Relaxed structures from a DFT study of these cases:
- cleavage on the (11-21) plane of Si3N4 (P63/m); β-Si3N4-type structure
- the (11-21) surface of Si3N4 (P63/m); β-Si3N4-type structure, a corrugated cut whose sides interlock by 0.52 Å, with Si outermost on both sides

They can include metastable forms, forms that only their symmetry keeps from distorting, and reference structures, such as a clean host or a free molecule. Many lattices were held, and may come from another functional. Learned potentials proposed many of the starting structures, and made any amorphous part.

A slab (48 N and 36 Si atoms), relaxed in r2SCAN with the first 24 atoms held:
84
Lattice="8.1393 0 0 -2.515 7.741 0 0 0 25.8" pbc="T T F"
N -0.183 7.216 11.181
Si 0.589 3.394 11.369
N 1.899 2.264 11.48
N 6.122 5.076 11.501
N 2.603 7.282 11.717
N 4.652 2.703 11.799
N 1.133 4.91 12.016
N 5.356 7.722 12.037
Si -1.473 6.591 12.147
N -0.701 2.769 12.335
Si 5.952 3.643 12.463
Si 3.172 2.401 12.651
Si 7.634 1.27 13.174
Si 4.855 0.028 13.362
N 3.368 0.902 13.489
Si 1.626 4.821 13.677
N 2.936 3.69 13.788
N -0.981 6.502 13.809
N 6.154 0.968 14.025
N 5.689 4.13 14.107
N 0.768 1.407 14.345
N 2.17 6.336 14.324
Si 2.078 0.277 14.455
N 0.335 4.196 14.643
N 5.804 4.072 6.279
Si -0.926 3.53 6.799
N 5.313 7.07 6.986
Si 6.725 0.463 7.1
N 3.425 2.502 7.071
Si 2.237 3.704 7.136
N 0.617 4.219 7.148
N 0.014 7.514 7.183
Si 4.628 3.819 7.44
N 3.283 4.961 7.436
N 7.264 2.02 7.48
N 5.197 0.042 7.59
Si 3.606 0.831 7.763
Si -1.427 7.256 7.908
Si 2.992 6.275 8.497
Si 0.248 4.983 8.788
N -1.273 5.724 8.808
N 5.08 3.654 9.144
N 0.871 0.8 9.212
Si -0.381 1.935 9.165
N 1.567 5.881 9.407
N 3.617 1.27 9.493
N 0.129 3.501 9.713
N 4.269 6.322 9.711
Si 5.58 5.171 9.827
N 6.394 1.345 10.025
Si 4.893 2.224 10.127
Si 2.15 0.965 10.338
Si 4.077 7.585 10.873
Si 1.304 6.351 11.063
Si -1.152 5.061 14.761
Si 4.214 3.827 14.951
Si 0.518 2.706 15.487
Si 5.914 1.447 15.698
N 4.413 2.326 15.799
Si 2.711 6.241 15.998
N 2.538 0.17 16.112
N 4.023 5.09 16.114
N 7.189 2.401 16.332
N -1.414 5.531 16.418
N 1.796 2.871 16.612
N 5.726 0.017 16.681
Si 3.048 1.736 16.66
N 1.425 5.688 17.017
Si -0.096 6.429 17.036
Si 5.3 5.137 17.328
Si 1.579 4.156 17.917
Si 7.201 2.84 18.062
N 5.61 3.629 18.235
N 3.542 1.651 18.345
N 5.009 6.451 18.388
Si 3.663 7.593 18.384
N 0.138 3.898 18.642
Si 4.081 3.208 18.725
N -0.465 7.193 18.676
Si -2.085 7.708 18.688
N 7.381 1.169 18.754
N 2.978 4.342 18.839
Si 3.593 0.141 19.026
N 2.488 7.34 19.546

A slab (48 N and 36 Si atoms), relaxed in r2SCAN with the first 24 atoms held:
84
Lattice="8.1393 0 0 -2.515 7.741 0 0 0 25.8" pbc="T T F"
N -0.183 7.217 11.181
Si 0.589 3.394 11.369
N 1.899 2.264 11.48
N 6.122 5.076 11.501
N 2.603 7.282 11.717
N 4.653 2.703 11.799
N 1.133 4.91 12.016
N 5.356 7.722 12.037
Si -1.473 6.591 12.147
N -0.701 2.769 12.335
Si 5.952 3.643 12.463
Si 3.172 2.401 12.651
Si 7.634 1.27 13.174
Si 4.855 0.028 13.362
N 3.368 0.902 13.489
Si 1.626 4.821 13.677
N 2.936 3.69 13.788
N -0.981 6.502 13.809
N 6.154 0.968 14.025
N 5.689 4.13 14.107
N 0.768 1.407 14.345
N 2.17 6.336 14.324
Si 2.078 0.277 14.455
N 0.335 4.196 14.643
N 5.649 4.009 6.333
N 5.276 7.231 6.883
Si -1.047 3.689 6.97
Si 6.684 0.621 7.098
N 0.501 4.438 7.087
N 3.192 2.472 7.19
N 7.289 2.131 7.519
Si 2.016 3.715 7.459
Si 4.471 3.781 7.479
N 3.172 4.942 7.522
N 0.031 7.319 7.456
N 5.167 0.11 7.552
Si 3.586 0.856 7.859
Si -1.62 7.318 7.98
Si 0.252 5.776 8.287
Si 3.029 6.326 8.511
N -1.38 5.748 8.744
N 0.855 0.815 9.211
Si -0.369 2.015 9.216
N 5.027 3.641 9.163
N 1.564 6.019 9.366
N 3.612 1.254 9.547
N 0.232 3.484 9.711
N 4.292 6.345 9.705
Si 5.58 5.143 9.834
N 6.385 1.342 10.013
Si 4.893 2.216 10.151
Si 2.128 0.971 10.37
Si 4.074 7.597 10.882
Si 1.296 6.34 11.051
Si -1.144 5.072 14.774
Si 4.217 3.815 14.943
Si 0.539 2.7 15.455
Si 5.913 1.455 15.674
N 4.422 2.33 15.812
Si 2.712 6.269 15.99
N 2.436 0.187 16.114
N 3.999 5.067 16.12
N 7.194 2.417 16.277
N -1.411 5.393 16.458
Si 3.036 1.656 16.608
N 1.813 2.856 16.613
N 5.779 0.03 16.662
N 1.532 5.664 17.08
Si 5.263 5.086 17.313
Si -0.099 5.636 17.538
Si 1.772 4.094 17.845
Si 7.221 2.815 17.966
N 3.518 1.541 18.305
N 5.64 3.561 18.273
N 5.119 6.471 18.303
Si 3.821 7.631 18.346
N 0.121 4.093 18.369
Si -1.864 7.698 18.366
N 7.615 1.199 18.635
Si 4.122 3.051 18.726
N -0.348 6.975 18.738
N 3.016 4.181 18.941
Si 1.2 7.723 18.855
N 2.642 7.403 19.492

A slab (48 N and 36 Si atoms), relaxed in r2SCAN with the first 24 atoms held:
84
Lattice="8.1393 0 0 -2.515 7.741 0 0 0 26.9" pbc="T T F"
N -0.183 7.217 11.705
Si 0.589 3.395 11.893
N 1.899 2.264 12.003
N 6.121 5.076 12.024
N 2.602 7.282 12.241
N 4.652 2.703 12.323
N 1.133 4.91 12.539
N 5.355 7.722 12.56
Si -1.474 6.591 12.671
N -0.702 2.769 12.859
Si 5.951 3.643 12.986
Si 3.172 2.401 13.174
Si 7.634 1.27 13.697
Si 4.854 0.028 13.885
N 3.368 0.902 14.013
Si 1.625 4.821 14.201
N 2.935 3.69 14.311
N -0.982 6.502 14.332
N 6.154 0.968 14.548
N 5.689 4.13 14.631
N 2.169 6.337 14.847
N 0.768 1.407 14.868
Si 2.078 0.277 14.978
N 0.335 4.196 15.167
N 5.968 4.237 6.881
Si -0.652 3.631 7.267
N 5.251 7.379 7.448
N 4.767 1.833 7.475
Si 5.336 5.697 7.546
N 2.466 0.047 7.643
Si 6.301 0.761 7.648
N 0.636 4.508 7.636
N 7.347 2.11 7.975
Si 4.791 3.429 8.008
N 3.849 4.908 7.959
N 2.712 7.355 8.226
Si 3.817 0.636 8.316
Si -1.422 7.582 8.453
N -1.476 5.817 9.121
Si 3.019 5.949 9.098
Si 0.227 4.966 9.183
Si -0.412 2.023 9.676
N 5.202 3.56 9.724
N 0.837 0.88 9.803
N 3.623 1.263 9.995
N 1.522 5.788 9.955
N 0.03 3.569 10.268
N 4.227 6.197 10.338
Si 5.566 5.125 10.374
N 6.399 1.274 10.495
Si 4.92 2.161 10.68
Si 2.166 0.981 10.869
Si 4.081 7.542 11.394
Si 1.302 6.33 11.583
Si -1.15 5.082 15.288
Si 4.21 3.87 15.477
Si 0.5 2.69 16.003
Si 5.886 1.511 16.191
N 4.407 2.397 16.376
N 4.064 5.215 16.533
Si 2.725 6.288 16.497
N 2.636 0.102 16.603
N 7.183 2.408 16.876
N -1.371 5.624 16.916
N 5.603 0.111 17.147
N 1.829 2.791 17.068
Si 3.078 1.648 17.196
N 1.627 5.595 17.75
Si -0.076 6.447 17.688
Si 5.272 5.463 17.773
Si 1.574 3.83 18.418
Si 6.989 3.036 18.555
N 5.578 4.058 18.645
Si 6.014 0.242 18.863
N 3.458 1.561 18.896
N 4.442 6.505 18.912
Si 4.505 2.911 19.223
N 0.201 3.624 19.228
N -0.485 6.904 19.235
Si 2.955 5.715 19.326
N 6.039 1.839 19.396
N 3.04 4.033 19.423
Si 3.319 0.041 19.604
N 2.323 7.175 19.991
